Calculated properties

Within r2SCAN, C2 Ta1 Ti1 [P4/mmm] is found to have a magnetic moment per atom of 0.00 μB/atom.
Ga1 Rh5 Zr2 [Pbam] was studied in r2SCAN, where its magnetic moment per atom equals 0.00 μB/atom.
Ir1 Ni2 Sc3 [P3̄m1] was studied in r2SCAN, where its volume equals 16.0 Å³/atom.
rock salt BaTe was studied in r2SCAN, where its ΔE_f equals -2.12 eV per atom. As measured, it has a formation enthalpy of -269.6 kJ/mol.
Within the RPA on a reaction (on r2SCAN's orbitals, with some energies from r2SCAN), Ge6 Ru7 Sc4 [Im3̄m] (remark: from its rivals and with the correction of another form of a product) is found to have a RPA energy release (−ΔE) for the N₂ uptake reaction of 4.78 eV per molecule.
Within r2SCAN+U, betaII-Li₂MnSiO₄ is found to have a ΔE_f of -2.63 eV per atom.
Within r2SCAN+rVV10, beta-Cu(H₂PO₂)₂ is found to have a ΔE_f of -1.05 eV per atom.
Within r2SCAN+rVV10, B1 Se2 [P2₁/c] is found to have a modulus of elasticity in shear of 10 GPa and an elastic modulus (E) of 25 GPa.
Within r2SCAN, Al1 Mg1 N1 O1 [Pca2₁] is found to have a ΔE_f of -2.22 eV per atom.
The (111) surface of MnNiAs [Pnma] was studied in r2SCAN, where its specific surface energy equals 1.05 J/m².
Within HSE06, Ba3 P1 Sb2 [P6̄2m] is found to have a computed lowest direct bandgap of 1.27 eV.
Within r2SCAN, Co2 La2 O3 Se2 [I4/mmm] is found to have a magnetic moment per atom of 0.00 μB/atom.
Within r2SCAN, CaNbO4 [P21/c] is found to have a volume of 12.6 Å³/atom.
Pb2 Sn1 Sr1 Te4 [P4/mmm] was studied in r2SCAN, where its bulk modulus B equals 40 GPa.
Within r2SCAN, As4 Cd1 Si2 Zn1 [I4̄] is found to have a volume of 22.7 Å³/atom.
Within the RPA on formation and cohesion (on r2SCAN's orbitals), quaternary Heusler VFeCoSi (remark: from ferromagnetic hcp Co) is found to have an energy of formation from the elements within the RPA of -0.336 eV per atom.